Computed values

CuWSi$_2$ (No. 12) was studied in r2SCAN, where its magnetic moment per atom equals 0.00 μ_B/atom.